DFT results

| Compound | Symmetry | Functional | Remark | Result |
|---|---|---|---|---|
| Au4GaLa2SnZn2 | C222 | AM05 | doubtful: it includes the strain energy of another functional's geometry | enthalpy of formation -0.6 eV/atom |
| AlCdLiTe3 | Cm | HISS | - | volume 31 Å^3/atom |